[r2SCAN+SOC] MgTaNi2 (P4/mmm), Ti substituting for Ta, 1 in 8: density of states within about 0.4 eV of the Fermi level = 0.611 states/eV per atom
[TM] BaIr2B2 (I4/mmm), neutral B vacancy, 25-atom cell: density of states within about 0.4 eV of the Fermi level = 0.397 states/eV per atom
[DFT-PBEsol] Cs8Rb2KNaAs4 (Imm2, No. 44) (remark: doubtful: the average over energy may be far from the value at the Fermi level itself, and can even change the other way): density of states within about 0.4 eV of the Fermi level = 0.576 states/eV per atom
[HISS] Na3B20 (Cmmm), neutral B vacancy (site 2 of 6), 46-atom cell: density of states within about 0.4 eV of the Fermi level = 0.057 states/eV per atom
[DFT (LDA)] NpB2C (R-3m, No. 166), neutral boron-on-carbon antisite (B_C), 24 atoms per supercell: density of states within about 0.4 eV of the Fermi level = 1.294 states/eV per atom, spin polarisation near the Fermi level = 66.23 %, net spin moment of the cell = 17.75 μB, largest spin moment on one atom = 2.703 μB
[r2SCAN-L] intermetallic ZrFeNi4 (F-43m, No. 216): density of states within about 0.4 eV of the Fermi level = 1.067 states/eV per atom, spin polarisation near the Fermi level = -60.47 %, largest spin moment on one atom = 2.908 μB
[WC] magnesium bismuth nitride Mg6Bi2N (Fm-3m, No. 225), neutral magnesium-on-bismuth antisite (Mg_Bi), 36 atoms per supercell: density of states within about 0.4 eV of the Fermi level = 0.216 states/eV per atom
[BEEF-vdW] intermetallic Cu5Al4 (I4/mmm, No. 139), palladium replacing copper (Pd_Cu) (next to 4 Al and 8 Cu), 1 out of 15: density of states within about 0.4 eV of the Fermi level = 0.265 states/eV per atom
[r2SCAN+rVV10] HfWSi (Pnma), Bi substituting for Si, 1 in 8: density of states within about 0.4 eV of the Fermi level = 0.423 states/eV per atom
[rev-vdW-DF2] magnesium germanide Mg2Ge (P31m, No. 157): density of states within about 0.4 eV of the Fermi level = 0.234 states/eV per atom
[DFT-r2SCAN] lanthanum palladium tin germanide La3PdSn3Ge2 (P31m, No. 157), neutral tin monovacancy (V_Sn), 27 atoms per supercell: density of states within about 0.4 eV of the Fermi level = 0.508 states/eV per atom
[DFT-HSE06] Pt (I4/mmm, No. 139): density of states within about 0.4 eV of the Fermi level = 1.191 states/eV per atom
[DFT-HSE06] VIr3 (Pm-3m), W substituting for V, 1 in 8: density of states within about 0.4 eV of the Fermi level = 0.358 states/eV per atom
[DFT-r2SCAN] Ta5B2Ge (Fmmm), Zr substituting for Ta (4-fold site), 1 in 20: density of states within about 0.4 eV of the Fermi level = 0.358 states/eV per atom
[rev-vdW-DF2] ordered Sn0.25Ge0.625Si0.125 (P1, No. 1): density of states within about 0.4 eV of the Fermi level = 0.082 states/eV per atom
[DFT-r2SCAN] Ti3Cr2C2N3 (R-3m), neutral Cr vacancy, 40-atom cell: density of states within about 0.4 eV of the Fermi level = 0.277 states/eV per atom, spin polarisation near the Fermi level = 30.26 %, net spin moment of the cell = 17.54 μB, largest spin moment on one atom = 2.405 μB